DFT results

hexagonal InGaS3 (P61), substitutional Nb on the In site, substituted fraction x = 1/6
functional: r2SCAN+D3(BJ)
net spin magnetic moment per cell: 2 μB
maximum local spin moment: 1.228 μB

triclinic Ga6Al9As2P10Sb3 (P1), large pair separation
functional: DFT-HSE06
remark: doubtful: the reference from which the result counts may be unsound
defect pairing energy (negative when pairing is favourable): 0.024 eV

Cs4ZnAs2 (R-3m), (11-20) surface, 9.2 Å film
functional: HISS+SOC
CBM depth below vacuum: 1.87 eV

CoNiInSb (Pmma)
functional: r2SCAN+rVV10
ΔE_f: -0.05 eV per atom

rhombohedral Mn2Fe4Ni(0001) surface (R-3m), t_film = 13.9 Å
functional: DFT-PBEsol
E_surf: 2.94 J m-2

monoclinic Mg4Pt2Ag5Pd (Cm)
functional: MACE-MPA-0 (machine-learned potential)
Voigt–Reuss–Hill shear modulus: 32.73 GPa
isotropic Young's modulus in the Voigt–Reuss–Hill (VRH) scheme: 87.06 GPa
maximum zone-centre phonon frequency ω_max of the modelled cell: 243.8 cm-1
enthalpy of mixing ΔH_mix from the Cmmm end members Mg2PtPd3 and Mg2PtAg3: -2.912 meV atom⁻¹
Poisson's ratio (Hill): 0.330
longitudinal sound velocity v_l (polycrystalline): 3.766 km s⁻¹

trigonal MgCd2S2Te (P3m1)
functional: HISS+SOC
electron band mass: 0.20 m₀

orthorhombic PbCl2, substitutional Ga on the Pb site, substituted fraction x = 1/8
functional: DFT-PBEsol
net spin magnetic moment per cell: 1 μB
maximum local spin moment: 0.267 μB

monoclinic NbMoGe4 (C2/m)
functional: DFT-r2SCAN
mean density of states in a window of roughly ±0.4 eV centred on E_F: 0.305 states/eV per atom

tetragonal TlAlPo2(1 0 1) surface (I4/mcm), t_film = 10.7 Å
functional: DFT-HSE06
theoretical band gap E_g: 1.53 eV

tetragonal SrAgAl6 (P4/mmm), neutral missing Al atom (5-fold site), 32-atom simulation cell
functional: vdW-DF2
mean density of states in a window of roughly ±0.4 eV centred on E_F: 0.288 states/eV per atom

monoclinic WSSe (Pm), 2D form, 1 layer thick
functional: HISS
IP: 5.92 eV

orthorhombic BiSbSe3 (Pmn21), 2D form, 1 layer thick
functional: HSEsol
remark: doubtful
CBM depth below vacuum: 4.34 eV

TaNbGe (Pnma), As substituting for Ge, 1 in 8
functional: DFT-r2SCAN
substitution energy: -0.20 eV

orthorhombic MgCd3Te2Se2 (Cmm2)
functional: DFT (LDA)
atomic volume: 29.4 A^3/atom

PbF3 (Fm-3m)
functional: DFT-HSE06
cell length a: 9.016 Å
density: 4.788 g/cm^3
mean NN distance: 2.115 Å
minimum atomic pair distance r_min: 2.068 Å